First-principles data

Al2Cu (space group P4/mmm)
functional: SCAN
remark: doubtful
Fermi velocity averaged over the Fermi surface: 10.77 10⁵ m/s

Mo4SSe6Te (space group Pm), uniaxially strained by +3% along [010]
functional: DFT (LDA)
volume: 20 Å3/atom

Mg4Ge2SnSiN8 (space group P1), under +0.75% shear between [001] and [100]
functional: DFT-PBE
calculated min. direct gap: 2.466 eV

CoNbS4, freestanding sheet
functional: DFT-PBE
conduction band minimum below the vacuum level: 5.2 eV